First-principles data

Ag at the [1-10]-tilt Σ3 (111) symmetric grain boundary in bcc Mo, 1.45 solute atoms per nm² | RPBE (remark: the same calculation in r2SCAN missed its lab check) | energy change on moving the solute from its most stable bulk Mo site to the most stable segregation site (negative if bound): -1.21 eV